1. clean W(110), F atom (bonded to 2 W of the surface; one of 2 alike) of reacted F2 (split into 2 × F (on W)), θ = 0.88 nm⁻²: r2SCAN+rVV10 (remark: other products may be lower) shortest bond length F-W (to the surface) 2.11 Å, longest bond length F-W (to the surface) 2.12 Å, height above the adsorbate-free surface's top heavy atom 1.6 Å